r²SCAN+rVV10 run on monoclinic ZrO2, space group P21/c, with Ce substituted on 6.25% of the cation sublattice, zero stress, one Zr30Ce2O64 special quasirandom structure (SQS) (remark: not checked against measurements) finished: K_VRH = 157 GPa, Hill average of the shear modulus, μH = 87 GPa
r²SCAN+rVV10 run on monoclinic (P21/c) Hf0.5Zr0.5O2 with Ge on 3.12% of the cation sites and uncompensated vacancies on 1.56% of the O sites, stress-free, one quasi-random Zr16Hf15GeO63 cell (remark: not checked against measurements) finished: K_VRH = 169 GPa, Hill average of the shear modulus, μH = 92 GPa
r²SCAN+rVV10 run on orthorhombic Pca21 HfO2 in which Y atoms clustered next to one another take 12.5% of the metal sites and 3.12% of the O atoms are removed to balance the charge, variable-cell relaxation to zero stress, Hf28Y4O62 supercell (remark: not checked against measurements) finished: K_VRH = 215 GPa, Hill average of the shear modulus, μH = 95 GPa
GGA-PBEsol run on Ni-substituted polar orthorhombic Hf0.5Zr0.5O2 with Ni on 6.25% of cation sites and 3.12% of the O sites vacant to compensate it, zero stress, one Hf15Zr15Ni2O62 special quasirandom structure (SQS) (remark: not checked against measurements) finished: K_VRH = 203 GPa, Hill average of the shear modulus, μH = 93 GPa
r2SCAN meta-GGA run on polar orthorhombic (Pca21) HfO2 with Sr on 6.25% of the cation sites and compensating vacancies on 3.12% of the O sites, with the dopants filling adjacent cation planes in turn, normal to the polar phase's c axis, stress-free, Hf30Sr2O62 cell (remark: not checked against measurements) finished: K_VRH = 202 GPa, Hill average of the shear modulus, μH = 99 GPa
r²SCAN+rVV10 run on monoclinic Hf0.5Zr0.5O2, space group P21/c, with Si substituted on 6.25% of the cation sublattice, zero stress, one Hf15Zr15Si2O64 special quasirandom structure (SQS) (remark: not checked against measurements) finished: K_VRH = 204 GPa, Hill average of the shear modulus, μH = 92 GPa
GGA-PBEsol run on orthorhombic Pca21 HfO2 in which Al atoms clustered next to one another take 12.5% of the metal sites and 3.12% of the O atoms are removed to balance the charge, variable-cell relaxation to zero stress, Hf28Al4O62 supercell (remark: not checked against measurements) finished: K_VRH = 187 GPa, Hill average of the shear modulus, μH = 93 GPa
HSE06 hybrid DFT run on polar orthorhombic (Pca21) ZrO2 with Sm on 18.8% of the cation sites and compensating vacancies on 4.69% of the O sites, stress-free, one quasi-random Zr26Sm6O61 cell (remark: not checked against measurements; the polar phase is strongly distorted) finished: K_VRH = 183 GPa, Hill average of the shear modulus, μH = 79 GPa